crystal  space group  system  theory  result
CaSb2Te4  R-3m  -  r2SCAN+rVV10  density 5.72 g/cm³; energy above competing phases 39 meV/atom; cohesive energy 3.15 eV/atom
YSb3S6  P21/m  -  r2SCAN+rVV10  energy of formation -0.80 eV/atom
Ba4O3  R-3m  (0001) face  r2SCAN+rVV10  surface energy 0.56 J/m2
Cu2MoO4  C2/c  -  the study of doping limits (r2SCAN+rVV10, against HSE06's band edges)  p-type doping limit above the valence-band top 0.43 eV; n-type doping limit below the conduction-band bottom 0.46 eV